Computed values

At the DFT-PBEsol level, Cd3 Se1 Sn1 Te3 (R3m) (remark: doubtful: the gap is so narrow that the bands may be inverted) shows a hole mass (harmonic mean over directions) of 1.251 m_e.
According to BEEF-vdW, Hf1 Pt2 Se5 Te1 (Cm) has a hole mass (harmonic mean over directions) of 0.692 m_e.
According to DFT-PBEsol, alpha-copper gallium oxide (+3.38% [1-100]/[0001] shear strain) (remark: doubtful) has a hole mass (harmonic mean over directions) of 1.658 m_e.
According to hybrid DFT (HSE06), SrSn2NiF8 (P2/m) (on the lattice of SrCo2NiF8) has a hole mass (harmonic mean over directions) of 1.184 m_e and a largest spin moment on one atom of 1.750 μB.